Calculated properties

| Compound | Symmetry | System | Theory | Remark | Result |
|---|---|---|---|---|---|
| gas-phase dissociation TiMe4 → TiMe3 + CH3 | - | - | ωB97M-V//ωB97X-D3(BJ) | not checked against measurements | bond dissociation energy (BDE) at 0 K 2.60 eV |
| gaseous MoCl4(SMe2) | - | name: tetrachloro(dimethyl sulfide)molybdenum | ωB97M-V//ωB97X-D3(BJ) | not checked against measurements | AIE 8.40 eV |
| osmium | P6₃/mmc, No. 194 | I_1 stacking fault on (0001) | r2SCAN | not checked against measurements | fault energy per unit area 426 mJ/m²; unrelaxed fault energy 487 mJ/m² |
| Re on W's site beside O on Se's site in free-standing monolayer 2H-WSe2 | - | - | HSE06 | a charge is only barely stable | highest stable charge state 1 e; lowest accessible stable charge state q -1 e |
| cyclo[C(CH₃)CH₂CH₂CH₂CH₂CH]* on Mo(110) | - | - | rev-vdW-DF2 | this method missed its lab check on binding energies | adsorption Gibbs free energy ΔG_ads(T, p) at T = 200 °C and p = 10 Pa, harmonic approximation -0.21 eV; adsorption Gibbs free energy ΔG_ads(T, p) at T = 300 °C and p = 10 Pa, harmonic approximation 0.09 eV; adsorption Gibbs free energy ΔG_ads(T, p) at T = 400 °C and p = 10 Pa, harmonic approximation 0.38 eV |
| epitaxial Au strained to the in-plane lattice of Pd(110) | - | - | r2SCAN+rVV10 | - | ε = (a_∥ − a_0)/a_0, with a_0 from the film's own fcc (110) -5.1 % |
| In-substituted wurtzite AlN (33.3% cation-site substitution) | - | (0001) film at -3% biaxial strain, one quasi-random Al32In16N48 cell | r2SCAN+rVV10 | not checked against measurements | lattice constant a 3.144 angstrom; lattice parameter c 5.321 angstrom |
| exchange reaction ScBr₃(g) + BH₃(g) → ScHBr₂(g) + BH₂Br(g) | - | - | collision-limit rate theory on ωB97M-V//ωB97X-D3(BJ) | not checked against measurements; no saddle was found, and the real rate may be far lower; the pair may be trapped as a complex | base-10 logarithm of an upper limit to the limiting high-pressure rate constant k_∞ in cm³ molecule⁻¹ s⁻¹ at 100 °C -25.7; base-10 logarithm of an upper limit to the limiting high-pressure rate constant k_∞ in cm³ molecule⁻¹ s⁻¹ at 200 °C -21.8; base-10 logarithm of an upper limit to the limiting high-pressure rate constant k_∞ in cm³ molecule⁻¹ s⁻¹ at 300 °C -19.2; base-10 logarithm of an upper limit to the limiting high-pressure rate constant k_∞ in cm³ molecule⁻¹ s⁻¹ at 400 °C -17.4 |
| the gas-phase reaction AsI3 → AsI2 + I | - | - | a collision-limit estimate on ωB97M(2)//PBE0-D3(BJ) | not checked against measurements | upper bound on log10(k∞/s⁻¹) at 200 °C -3.0; upper bound on log10(k∞/s⁻¹) at 300 °C 0.5; upper bound on log10(k∞/s⁻¹) at 400 °C 2.9 |
| the reaction cymene* → cyclo[C(CH(CH3)2)CHCHC(CH2)CHCH]* + H* on Ru(0001) | - | cymene: p-cymene | optB88-vdW//rev-vdW-DF2 | not checked against measurements | ΔE_rxn (species adsorbed separately) -0.52 eV |
| cobalt aluminide | Pm3̄m, No. 221 | [001](110) slip, under 2% tensile biaxial strain in the plane | RPBE on r2SCAN geometries | not checked against measurements | unstable stacking fault energy γ_usf with relaxation only normal to the slip plane 1729 mJ/m² |
| zinc-blende SiGe | - | Geᵢ defect, an ordered alloy, net spin 0 μB at charge +2 and 1 μB at charge +1 | HSE06 | one charge is never the lowest (negative U); from an extrapolated curve; such barriers missed their lab check, and real ones can be far lower | E_b,n (classical, CC diagram, q = +2 before capture) 0.23 eV; classical hole capture barrier at charge +1 from the configuration coordinate diagram 1.85 eV |
| H_i near the interfaces of Hf₀.₅Zr₀.₅O₂ with a SiO₂ interlayer on Si(001) | - | 1.5 Å into the amorphous Hf0.5Zr0.5O2 from interface 3, the second interface of SiO2 with Hf0.5Zr0.5O2, bonded to 1 O at charge +1, bonded to 1 Hf at charge -1 | r2SCAN | one site in one model; the same calculation in HSE06 missed its lab check | defect level (+1/-1) above E_V of silicon 0.52 eV |
| appearance of I⁺ from gaseous SiHClBrI under electron impact (co-products: SiHClBr + 2 e⁻) | - | - | B2GP-PLYP-D3(BJ)//ωB97X-D3(BJ) | not checked against measurements | thermochemical threshold at 0 K 13.35 eV |
| wurtzite GaN with Zn on 25% of the cation sites and Hf on 25% of the cation sites | - | stress-free, one quasi-random Ga24Zn12Hf12N48 cell, lowest unconstrained path found for polarization reversal in 48 formula units | r2SCAN | not checked against measurements | ferroelectric switching energy barrier 72.4 meV per formula unit |
| rocksalt MgO/CaO (001) superlattice | - | 3 and 1 cation planes in turn, stress-free, space group P4/mmm, pseudocubic axes a ≤ b | PBEsol | the same calculation in r2SCAN+rVV10 missed its lab check | soft-mode wavenumber along a 243 cm-1; soft TO mode frequency for E ∥ b 243 cm-1; c-axis soft-mode frequency 194 cm-1; relative weight of the soft mode in the phonon part of the permittivity (E ∥ a) 0.87; Δε_soft/ε_ion along b 0.87; soft-mode share of the c-axis lattice permittivity 0.60 |
| the aqueous cleavage of the Si-N bond of Si(NH2)2F-NHSiH3 (a cluster model of silicon nitride) by HF2⁻ | - | 6 further explicit waters, etchant at 1 mol/L, associative path | PBE0-D3(BJ)/SMD//B3LYP-D4 | this method missed its lab check; the change with temperature is unreliable; probably overstates the barrier, as another protonated group would leave first; ωB97M-V's Si-N barriers are far below those from measured etch rates | log10(k_Eyring/s⁻¹) per bond at 80 °C with 1 mol/L etchant 5.6 |
| second transition state in the aqueous cleavage of the Si-O bond of Si(OH)2F-OSiH3 (a cluster model of SiO2) by acid hydrolysis with H3O⁺ | - | 2 further explicit waters, etchant at 1 mol/L, associative path; at this point: H transfer | ωB97M-V/SMD//B3LYP-D4 | the vibrations don't confirm a saddle | Wiberg bond index of the Si–O bond to the leaving group 0.39; net atomic charge of the silicon centre from intrinsic atomic orbitals 1.96 e; IAO-derived partial atomic charge on the O being displaced -0.85 e |
| elementary step AlH₃* + * → AlH₂* + H* on Cu(111) | - | - | harmonic transition-state theory on optB88-vdW//rev-vdW-DF2 | the same calculation in rev-vdW-DF2 missed its lab check on barriers | log10 k_fwd (s⁻¹) at 200 °C 12.6; log10 k_fwd (s⁻¹) at 300 °C 12.7; log10 k_fwd (s⁻¹) at 400 °C 12.7; 300 °C reverse rate constant per site at unit coverages, log10(k/s⁻¹) 12.2; log10 γ at 300 °C, γ = reaction probability per gas-surface collision 0.0 |
| amorphous Si₃N₄ surface with 4.3 NH₂ nm⁻² and 4.3 NH nm⁻² | - | reaction N-H* + SiMe2Cl2 → N-SiMe2Cl* + HCl (SiMe2Cl2 = dichlorodimethylsilane), 1.16 nm² cell, gas at 10 Pa | transition-state theory on rev-vdW-DF2//r2SCAN+rVV10 | not checked against measurements; its edge-sharing tetrahedra may be unusually reactive; one patch of a glass that a learned potential made; other bonds change too; the adsorbed by-product has given its proton to another atom; the slab has a lower form | Arrhenius activation energy for product desorption into the gas phase at 250 °C 0.80 eV; 250 °C desorption rate constant of the gaseous product, as log10(k/s⁻¹) 8.2 |
| gas-phase dissociative electron attachment e⁻ + SiMe2(OSiMe3)2 → (CH3)3SiOSi(CH3)OSi(CH3)3 + CH3⁻ | - | parent molecule: octamethyltrisiloxane | PBE0-D3(BJ)//ωB97X-D3(BJ) | not checked against measurements | thermochemical threshold at 0 K 3.99 eV |
| gaseous GaMe2 | - | - | PBE0-D3(BJ) | - | total dipole moment 0.60 D; HOMO level -4.92 eV; calculated frontier orbital energy gap 3.00 eV; zero-point vibrational energy 183.1 kJ mol⁻¹; standard absolute molar entropy, 298 K 323 J/(mol K); harmonic frequency of the strongest IR band 542 cm-1 |
| (1̄11)-oriented monoclinic ZrO₂ after surface hydroxylation (4.5 × 10¹⁴ OH/cm² in bridging sites) | - | surface Zr atom (bonded to 8 O; 1.6 Å below the adsorbate-free surface's top heavy atom) beside reacted acetylacetone (enol) (split into C5H7O2 (on Zr) and H (on O)), coverage 0.75 per nm² | PBEsol ΔSCF on r2SCAN+rVV10 geometries | its lab check passed, but had no case like this; its calibration, in a metal, may not carry over; other products may be lower; less sure for a transition metal in a compound | Zr 3d5/2 core-level binding energy (CLBE, from the surface's pre-adsorption vacuum level, aligned to one measured peak) 186.09 eV |
| rocksalt MgO/BeO (001) superlattice | - | 4 and 2 cation planes in turn, stress-free, space group Pmn21, pseudocubic axes a ≤ b | LDA | not checked against measurements; the rock-salt cell is probably only metastable | a 4.213 angstrom; unit-cell dimension b 4.213 angstrom; c 3.755 angstrom; unit-cell volume per formula unit (V/Z) 16.65 Å^3; maximum deviation from 90° of the angles between lattice vectors 2.1 deg |